First-principles data

According to RPBE, grain boundary diffusion of N in bcc Ta along the Σ3(111)[1-10] symmetric tilt boundary (remark: the same calculation in r2SCAN missed its lab check) has an interstitial N migration energy along [1-10] of 2.22 eV and an interstitial N migration energy along [11-2] of 2.22 eV.